1. SrIr2In2 in I4/mmm: HSEsol DOS within ~0.2 eV of E_F 0.350 states/eV per atom
2. Hf2ZnGa intermetallic in No. 123: DFT-r2SCAN volume 17.8 Å³ per atom
3. V4PtZn intermetallic in No. 123: PET-OMat-S (machine-learned potential) volume 14.0 Å³ per atom
4. Al3B3As4Sb2 in No. 156, (0001) biaxial strain, ε = +1.5%: DFT-r2SCAN E_strain 4.915 meV/atom, ⟨σ_∥⟩ (tension positive) 2.553 GPa
5. Te2Se in R3m: r2SCAN+D3(BJ) volume 30.8 Å³ per atom
6. HfSn3S3Se5 in P3m1: DFT (LDA) (remark: doubtful: it includes the strain energy of another functional's geometry) formation enthalpy -0.68 eV atom⁻¹
7. MoCuAl2 intermetallic in No. 123: optB88-vdW total magnetic moment per atom 0.08 μ_B/atom
8. WCoPt intermetallic in No. 44: OFR2 volume 13.5 Å³ per atom
9. WRuIr2 intermetallic in No. 38: PET-OMat-S (machine-learned potential) (remark: without LO-TO splitting) highest Γ-point phonon frequency 236 cm-1
10. GaAl2BN4 in No. 6: r2SCAN+SOC electron effective mass 0.41 m_0
11. cesium calcium magnesium fluoride Cs2CaMgF6 in No. 225: r2SCAN+D3(BJ) static ε_r 6.6
12. ScInGaN3 in P3m1, at 3 GPa: DFT-r2SCAN lowest zone-centre optic mode frequency (negative when imaginary) 115.2 cm-1, lattice thermal conductivity at room temperature, averaged over x, y and z 7.650 W/mK, lattice thermal conductivity perpendicular to the c axis at room temperature 7.917 W/mK, lattice thermal conductivity parallel to c (300 K) 7.117 W/mK, mean phonon thermal conductivity κ_ph at room temperature, excluding phonon-isotope scattering 7.670 W/mK
13. scheelite-type scandium vanadate in No. 88: DFT-HSE06 lowest zone-centre optic mode frequency (negative when imaginary) 183.5 cm-1
14. Hf2MnRh intermetallic in No. 123, +1.6% [110] uniaxial strain: DFT (LDA) calculated VBM–CBM gap 0.00 eV
15. Cd3In3Bi3SeS2 in No. 8: DFT (LDA) DOS within ~0.4 eV of E_F 0.096 states/eV per atom
16. PtZn3 intermetallic in No. 25: DFT-HSE06 volume 14.4 Å³ per atom